Simulation summary

rhombohedral PbV<sub>2</sub>O<sub>6</sub> (R3m) was studied in DFT-r2SCAN, where its electron band mass equals 1.67 m0. tetragonal Mg<sub>6</sub>GeN<sub>2</sub>Se (P4/mmm) was studied in DFT-r2SCAN, where its electron band mass equals 0.17 m0. Within DFT-r2SCAN, rhombohedral Ca<sub>2</sub>SeS (R-3m) is found to have an electron band mass of 0.42 m0. kesterite Cu<sub>2</sub>ZnSiSe<sub>4</sub> was studied in DFT-r2SCAN, where its electron band mass equals 0.15 m0.